MgO (Fm-3m), N on O's site next to N on O's site, charge -1, spin 1/2, about D2h symmetry, nucleus: O with 6 Mg at 2.10 to 2.13 Å, 3.01 Å from the atom with the most spin, mean of 2 alike / r2SCAN on HSE06 geometries (remark: in a test radical the isotropic part was over 25% off the all-electron value) / isotropic part of the ¹⁷O hyperfine tensor: -8.29 MHz / anisotropic ¹⁷O hyperfine coupling constant b (A∥ = a + 2b): -3.79 MHz